[r²SCAN+rVV10] C28H18N6 [#2]: m_e* (DOS) = 1.7 m₀, effective density of states at the conduction band edge at 300 K = 5.4e+19 cm⁻³, energy separation between the two lowest conduction bands = 2.45 eV, effective hole mass = 2.9 m₀, hole density-of-states effective mass = 4.5 m₀, N_V (300 K) = 2.4e+20 cm⁻³
[r²SCAN] K3Ca2TcO6 [#12]: m_e* (DOS) = 21 m₀, effective density of states at the conduction band edge at 300 K = 2.5e+21 cm⁻³, energy difference from the first conduction band to the next with the same spin = 0.76 eV, effective hole mass = 7.3 m₀, hole density-of-states effective mass = 9.5 m₀, N_V (300 K) = 7.3e+20 cm⁻³